Simulation summary

(11-20)-oriented MgHgS2 surface in R3m, rhombohedral, 6.1 Å thick film / HSE06@PBE / calculated lowest direct bandgap: 2.810 eV
ScHf2ZrN in Cmcm, orthorhombic / DFT-PBEsol / mean interatomic distance between hafnium and its 2 nearest neighbouring atoms: 2.168 angstrom
CoNiAg2Cu4 in P4/nmm, tetragonal / DFT (LDA) (remark: doubtful: it includes the strain energy of another functional's geometry) / E_form: 0.22 eV/atom
(001)-oriented GaAl2 surface in I4/mmm, tetragonal, 5.9 Å thick film / PBE+D2 (remark: doubtful) / electronic density of states near the Fermi level (within about 0.2 eV): 0.498 states/eV per atom
SnPtS4 in C2/m, monoclinic / PBE+D3(BJ) / a: 22.11 angstrom / lattice constant b: 3.625 angstrom / unit-cell parameter c: 6.258 angstrom / mass density: 6.094 g/cm³ / average nearest-neighbor distance ⟨d_NN⟩: 2.428 angstrom / β angle of the conventional unit cell: 106.2 deg
CdHgZn2S4 in Cm, monoclinic, neutral vacancy on the sulfur sublattice (next to 3 Cd and 1 Zn), referenced to the elemental phases, 32 atoms per supercell, biaxial ε_∥ = +1% in (10-10) / MACE-MPA-0+D3(BJ) (machine-learned potential) / defect formation enthalpy ΔH_f: 2.66 eV
(010)-oriented HfZrTiN3 surface in Imm2, orthorhombic, 8.9 Å thick film / DFT-PBE / work function: 2.35 eV
InGaAlAs3 in P3m1, (11-20) surface, 4.1 Å film / HSE06@PBE / calculated lowest direct bandgap: 2.449 eV